Calculations on Mg₈Rh (I4/mmm) with r²SCAN yield a shortest Mg–Rh distance of 2.77 Å and a minimum Mg–Mg interatomic distance of 2.96 Å.
With r²SCAN, we obtain for Fe₃Rh₄In (P4/mmm) a C_abs/V of a small sphere in water (400–700 nm) of 10 μm²/μm³ and a C_abs/V of a small sphere in water (700–1350 nm) of 4.1 μm²/μm³.
With r2SCAN+rVV10 shifted to the HSE06 gap, we obtain for Mg2Cd3TeS4 (I-4m2) a long-wavelength refractive index of 2.28, an electronic contribution to the dielectric constant of 5.21, a refractive index at a wavelength of 589 nm of 2.46, an optical birefringence (λ → ∞) of 0.019, a refractive-index anisotropy at 589 nm of 0.019 and a direct-transition absorption onset at α = 1 × 10⁴ cm⁻¹ of 2.02 eV.
Calculations on Y₃NiAg₂In₃ (P-62m) with r²SCAN yield an incompressibility of 82 GPa.
Calculations on Cd₃O₂(SO₄) (P-1) with r²SCAN yield an avg. Bader charge (Cd) of 1.33 e, an avg. Bader charge (S) of 4.07 e and an avg. Bader charge (O) of -1.35 e.
Calculations on HfAgAu (P4/mmm) with r²SCAN yield a formation energy per atom of -0.3 eV per atom.
With HSE06, we obtain for lanarkite (Pb₂O(SO₄)) a calculated minimum vertical gap between the valence and conduction bands of 4.50 eV, a calculated E_gap with SO coupling of 4.16 eV and a calculated lowest direct bandgap including spin-orbit interaction of 4.32 eV.
With r²SCAN, we obtain for AlB2-type YB₂ (P6/mmm) (remark: metallic, and in good metals electrons carry most of the heat) a carrier thermal conductivity at room temperature according to the Wiedemann–Franz law of 50 W m⁻¹ K⁻¹, a K/μ of 1.06, a longitudinal acoustic velocity of 8.66 km/s, a vt of 5.59 km/s, a vm of 6.14 km/s, a TD of 795 K and a κ_min of 2.1 W m⁻¹ K⁻¹.
Calculations on Sr2Rh4Ga3Sn (P-4m2) with r²SCAN yield a spectral extent of optical hyperbolicity of 0.00 eV and a mean imaginary part of the interband dielectric function from 800 to 2500 nm of 39.
With r²SCAN, we obtain for YCrB4-type YbAlB₄ a minimum B–B interatomic distance of 1.73 Å, a shortest Al–B distance of 2.25 Å and a shortest Yb–B distance of 2.60 Å.
Calculations on CdBi2 (C2/m) with r2SCAN+rVV10 yield a reflectivity for light of wavelength 450 nm of 75 %, a reflectivity for light of wavelength 550 nm of 76 %, a reflectivity for light of wavelength 633 nm of 78 % and a reflectivity for light of wavelength 650 nm of 78 %.
Calculations on GdCrTeO6 (P-31c) with r2SCAN+U shifted to the HSE06 gap yield a direct-transition absorption onset at α = 1 × 10⁴ cm⁻¹ of 4.71 eV, a calculated absorption onset energy minus bandgap of 0.20 eV, a direct-transition absorption onset at α = 10 × 10⁴ cm⁻¹ of 6.11 eV, a direct-transition absorption coefficient α(589 nm) of 0.00 per μm and a limiting efficiency of a 0.5-micrometre-thick solar cell based on the direct absorption spectrum of 0.0 %.
With r²SCAN, we obtain for BiAm₃O₃ (C2/m) a formation energy per atom of -2.6 eV per atom.
With r2SCAN shifted to the HSE06 gap, we obtain for CaAg3F6 (Cmmm) an a-axis refractive index at 589 nm of 0.54, a b-axis refractive index at 589 nm of 1.56 and a refractive index n in the crystallographic c direction at λ = 589 nm of 1.06.
With r2SCAN+rVV10, we obtain for InGaPaCl6 (P-31c) a magnetization of 0.040 T.
Calculations on Ba2Au4Zn3Al (P-4m2) with r²SCAN yield a G of 14.6 GPa, a Young's modulus E of 40.8 GPa, a ν of 0.40, a crystal density of 9.41 g/cm^3, a bulk modulus −V(∂P/∂V) of 66.0 GPa and an AU of 4.9.
Calculations on Hf₂W₄Al₃C₃ (C2/c) with r²SCAN yield a formation energy per atom of -0.4 eV per atom.
Calculations on YMgNiZn (F-43m) with r²SCAN yield an ε″ (interband, 3 eV) of 8.2 and an ε″ (interband, 5 eV) of 7.2.
Calculations on Ta₃Cr₈In (P3m1) with r²SCAN yield a ρλ product along the least favorable axis of 23.5 ×10⁻¹⁶ Ω m².
Calculations on ZrCoPdAl (F-43m) with r²SCAN yield an avg. Bader charge (Zr) of 1.58 e, an avg. Bader charge (Co) of -0.86 e, an avg. Bader charge (Pd) of -1.81 e and an avg. Bader charge (Al) of 1.10 e.
Calculations on TlH2AsO4 (Fdd2) with r2SCAN shifted to the HSE06 gap yield a direct-transition absorption onset at α = 1 × 10⁴ cm⁻¹ of 5.51 eV, a calculated absorption onset energy minus bandgap of 0.09 eV, a direct-transition absorption onset at α = 10 × 10⁴ cm⁻¹ of 5.51 eV, a direct-transition absorption coefficient α(589 nm) of 0.00 per μm and a limiting efficiency of a 0.5-micrometre-thick solar cell based on the direct absorption spectrum of 0.0 %.
With r²SCAN, we obtain for Sr₂PbHfO₆ (P2₁/c) a formation energy per atom of -2.8 eV per atom.
With r2SCAN+rVV10, we obtain for NH₄InBr₃ (P-1) an occupation n_2p per N atom of 4.2, a mean energy of the filled nitrogen 2p states measured from the valence band edge of -9.07 eV, an occupation n_1s per H atom of 0.5, a mean energy of the filled hydrogen 1s states measured from the valence band edge of -9.06 eV, an occupation n_5s per In atom of 1.4 and a mean energy of the filled indium 5s states measured from the valence band edge of -3.41 eV.
With r2SCAN+rVV10, we obtain for Ba₂GeS₄ (P2₁/m) a K/μ of 1.87, a longitudinal acoustic velocity of 3.79 km/s, a vt of 2.12 km/s, a vm of 2.36 km/s, a TD of 233 K and a κ_min of 0.49 W m⁻¹ K⁻¹.
Calculations on NaScGeTe₃ (P2₁/m) with r2SCAN+rVV10 yield an occupation n_3d per Sc atom of 1.7, a mean energy of the filled scandium 3d states measured from the valence band edge of -2.37 eV, an occupation n_4s per Ge atom of 1.7, a mean energy of the filled germanium 4s states measured from the valence band edge of -7.89 eV, an occupation n_4p per Ge atom of 2.4 and an occupation n_5s per Te atom of 1.8.
Calculations on AgZn₂F₅ (Cmcm) with r²SCAN yield an electron density-of-states effective mass of 0.47 mₑ, an electron effective density of states (Nc) at room temperature of 8.1e+18 per cm³, an energy separation to the next conduction band of 1.61 eV, a hole effective mass of 4.2 mₑ, a density-of-states mass md* for holes of 11 mₑ and an effective density of states for holes at room temperature of 9.5e+20 per cm³.
Calculations on AgMn₂InSe₄ (I-42m) with r2SCAN+rVV10 yield an in-plane (ab) hole effective mass of 3.7 mₑ and a hole effective mass along the c axis of 2.0 mₑ.
With r²SCAN, we obtain for MoAuAl2 (P4/mmm) an EFG Vzz (Mo) of -2.40 ×10²¹ V/m², an asymmetry parameter of the electric field gradient at Mo of 0.00, a Mo quadrupolar coupling magnitude of 1.28 MHz, a highest nuclear quadrupole resonance frequency of molybdenum of 0.383 MHz, an EFG Vzz (Al) of 2.64 ×10²¹ V/m² and an asymmetry parameter of the electric field gradient at Al of 0.40.
Calculations on BaPtAuIn (R3m) with r²SCAN yield an In quadrupolar coupling magnitude of 372 MHz and a highest nuclear quadrupole resonance frequency of indium of 62.0 MHz.
Calculations on TbBS₃ (Pna2₁) with r²SCAN yield an incompressibility of 62 GPa.
With r2SCAN+rVV10, we obtain for Cs₃Hg₂CdBr₉ (P-3m1) a formation energy per atom of -1.3 eV per atom.
Calculations on La₂RhCu (Amm2) with r²SCAN yield a PDOS(EF) of lanthanum 5d orbitals per eV per atom of La of 0.84, a PDOS(EF) of lanthanum 4f orbitals per eV per atom of La of 0.080, a PDOS(EF) of rhodium 4d orbitals per eV per atom of Rh of 0.22 and a PDOS(EF) of copper 3d orbitals per eV per atom of Cu of 0.059.